Calculated properties

## Si3Sn5 (P-43m, No. 215)
PBE results
mean atomic volume: 30 Å^3/atom